Computed values

AsNO (Cc, #9)
functional: GLLB-SC
remark: doubtful
direction-averaged hole mass mh (harmonic mean): 2.429 m0

ZnO (zinc oxide) (P3m1, #156)
functional: DFT (LDA)
direction-averaged hole mass mh (harmonic mean): 0.412 m0
experiment: ZnO (P63mc): hole mass 0.59 m_e (overall value)

Si2H2Cl4 (P2_1/c, #14)
functional: rVV10
remark: doubtful
direction-averaged hole mass mh (harmonic mean): 2.568 m0

IrPTe (Pmn21)
functional: DFT-r2SCAN
direction-averaged hole mass mh (harmonic mean): 0.270 m0
Voigt–Reuss–Hill shear modulus: 97.57 GPa
aggregate Young's modulus Y (VRH): 243.1 GPa
Poisson's ratio (Voigt–Reuss–Hill average): 0.246
longitudinal wave velocity of the polycrystalline aggregate: 5.362 km s⁻¹